| compound | symmetry | theory | result | experimental value |
|---|---|---|---|---|
| AgCuHgGeTe4 | I-4 | r2SCAN meta-GGA | density 6.53 g/cm³; energy above competing phases 2 meV/atom; cohesive energy 2.66 eV/atom | - |
| MgAl2C2 | P-3m1 | r2SCAN meta-GGA | density 3.08 g/cm³; cohesive energy 4.59 eV/atom | - |
| SrZrSe3 (strontium zirconium selenide) | Pnma | r2SCAN+rVV10 | density 5.36 g/cm³; energy above competing phases 0 meV/atom; cohesive energy 5.10 eV/atom | - |
| Nb2Si | I4/mcm | GGA-PBEsol | density 7.41 g/cm³; energy above competing phases 25 meV/atom; states at Fermi level 0.67 per eV per atom | - |
| marcasite-type ruthenium ditelluride | - | r2SCAN meta-GGA | density 8.53 g/cm³; energy above competing phases -398 meV/atom; cohesive energy 4.01 eV/atom | RuTe2 (pyrite, Pa-3): density = 9.066 g/cm³ |
| Mn (manganese) | I-43m | r2SCAN meta-GGA | density 6.38 g/cm³; energy above competing phases 119 meV/atom; cohesive energy 3.11 eV/atom; states at Fermi level 0.92 per eV per atom | density = 7.43 g/cm³, cohesive energy = 66.7 kcal/mol (heat of sublimation) |
| CaCd2Sb2 | P-3m1 | r2SCAN+rVV10 | density 5.94 g/cm³; energy above competing phases -56 meV/atom; cohesive energy 2.67 eV/atom | - |
| CaCu4Ga2 | I4/mmm | r2SCAN meta-GGA | density 6.95 g/cm³; energy above competing phases 78 meV/atom; cohesive energy 3.51 eV/atom; states at Fermi level 0.30 per eV per atom | - |
| Ag16Hg8NiSi7O32 | P1 | r2SCAN meta-GGA | density 7.43 g/cm³; energy above competing phases 89 meV/atom; cohesive energy 3.90 eV/atom; states at Fermi level 0.00 per eV per atom | - |
| Ca3Cu2Pb2P4 | P-3m1 | vdW-DF3-opt2 | density 5.35 g/cm³; energy above competing phases 0 meV/atom; states at Fermi level 0.09 per eV per atom | - |
| Nb4ZnGaC2 | P-6m2 | r2SCAN meta-GGA | density 7.58 g/cm³; energy above competing phases 45 meV/atom; cohesive energy 6.16 eV/atom; states at Fermi level 0.37 per eV per atom | - |
| CsDyHgTe3 | Cmcm | r2SCAN+rVV10 | density 6.67 g/cm³; energy above competing phases -27 meV/atom | - |
| Ni2CuIn | Fm-3m | r2SCAN meta-GGA | density 9.50 g/cm³; energy above competing phases 67 meV/atom; cohesive energy 3.94 eV/atom; states at Fermi level 0.60 per eV per atom | - |
| ZrMnPt6 | P4/mmm | r2SCAN meta-GGA | density 17.48 g/cm³; energy above competing phases -5 meV/atom; cohesive energy 6.18 eV/atom; states at Fermi level 0.68 per eV per atom | - |
| hexagonal GST | P-3m1 | r2SCAN+rVV10 | density 6.34 g/cm³; energy above competing phases 17 meV/atom; cohesive energy 3.00 eV/atom | density = 6.441 g/cm³ (trigonal, X-ray density) |
| MgPa3O8 | Pm-3m | HSE06 hybrid DFT | density 9.33 g/cm³; energy above competing phases 10 meV/atom | - |
| Ti16GaSi31 | C2 | r2SCAN meta-GGA | density 4.20 g/cm³; energy above competing phases 33 meV/atom; cohesive energy 5.15 eV/atom; states at Fermi level 0.37 per eV per atom | - |
| BaCdSe2 | Pnma | r2SCAN+rVV10 | density 5.73 g/cm³; energy above competing phases 22 meV/atom; cohesive energy 3.80 eV/atom | - |
| Hf3C2 | Fddd | r2SCAN meta-GGA | density 12.45 g/cm³; energy above competing phases -13 meV/atom; cohesive energy 7.79 eV/atom; states at Fermi level 0.27 per eV per atom | - |
| Co3Be5 | Im-3m | r2SCAN meta-GGA | density 5.54 g/cm³; energy above competing phases -2 meV/atom; cohesive energy 4.36 eV/atom; states at Fermi level 0.28 per eV per atom | - |
| ZnBe26Se27 | F-43m | r2SCAN meta-GGA | density 4.29 g/cm³; energy above competing phases 4 meV/atom; cohesive energy 4.05 eV/atom | - |
| Mo2GaB | P6_3/mmc | r2SCAN meta-GGA | density 8.36 g/cm³; cohesive energy 5.33 eV/atom; states at Fermi level 0.483 per eV per atom | - |
| YAg3Cl6 | C2/m | r2SCAN meta-GGA | density 4.09 g/cm³; energy above competing phases 15 meV/atom; cohesive energy 3.47 eV/atom | - |
| Ga4GeSb2Te | I-42m | r2SCAN+rVV10 | density 5.49 g/cm³; energy above competing phases 5 meV/atom; cohesive energy 3.25 eV/atom | - |